First-principles data

(112̄0)-oriented SiC surface (P3m1, trigonal), film thickness 4.6 Å
functional: DFT-PBEsol
calculated energy band gap: 0.0 eV
observed: bulk SiC (6H, P63mc): band gap 3.02 eV (low temperature)